Computed values

SrMg4 (I4/m), (110) surface, 10.2 Å film / r2SCAN+SOC / DOS near EF (about ±0.2 eV) 0.724 states/eV per atom
Ba2SrZn2Ga2 (#166), (11-20)-oriented surface, 6.7 Å slab / optB88-vdW / DOS near EF (about ±0.2 eV) 0.762 states/eV per atom
ordered Zr0.75Ti0.25N (#139) / vdW-DF2 / DOS near EF (about ±0.2 eV) 0.402 states/eV per atom
RuB2 (ruthenium diboride), (110) film, approximately 7 Å thick, with Al on the outermost B sites / vdW-DF-C09 / DOS near EF (about ±0.2 eV) 0.214 states/eV per atom
NiAu (P4/nmm) / HSE / DOS near EF (about ±0.2 eV) 0.202 states/eV per atom / spin polarization near the Fermi level 2.37 % / maximum atom-resolved spin moment 0.839 μB
ordered Ta0.75Nb0.25P (#44) / r²SCAN / DOS near EF (about ±0.2 eV) 0.152 states/eV per atom
MnCo2Se6 (#12), sheet, 2L / HISS / DOS near EF (about ±0.2 eV) 0.278 states/eV per atom / maximum atom-resolved spin moment 3.781 μB
CoTi2Ge2 (#127), (100)-oriented surface, 9.1 Å slab / r²SCAN / DOS near EF (about ±0.2 eV) 0.512 states/eV per atom
Hf3CoGa3 (C2/m), (001) surface, 12.4 Å film / r²SCAN / DOS near EF (about ±0.2 eV) 0.727 states/eV per atom
Sr2RhCuO6, (100) film, about 10 Å thick, with N for the outermost O / GGA-PBEsol / DOS near EF (about ±0.2 eV) 0.387 states/eV per atom / spin polarization near the Fermi level -15.97 % / maximum atom-resolved spin moment 1.205 μB
SrNiSi2 (#166), (10-10)-oriented surface, 6.7 Å slab / HSE (remark: doubtful) / DOS near EF (about ±0.2 eV) 0.406 states/eV per atom
Sr4Cu2Al3 (#12), (010)-oriented surface, 4.0 Å slab / DFT-LDA / DOS near EF (about ±0.2 eV) 0.749 states/eV per atom
Hf2CuSi4 (Cmcm), (001) surface, 3.6 Å film / GGA-PBEsol / DOS near EF (about ±0.2 eV) 0.574 states/eV per atom
PtZn3 (#139), (100)-oriented surface, 5.6 Å slab / r2SCAN+SOC (remark: doubtful) / DOS near EF (about ±0.2 eV) 0.316 states/eV per atom
YPt2Si (#62), (100)-oriented surface, 3.6 Å slab / r2SCAN+SOC (remark: doubtful) / DOS near EF (about ±0.2 eV) 0.599 states/eV per atom
AgNiO2 (silver nickelate) (#12) / r2SCAN+rVV10 (remark: doubtful: a missing or small moment may come from starting with too little spin, or none) / DOS near EF (about ±0.2 eV) 0.222 states/eV per atom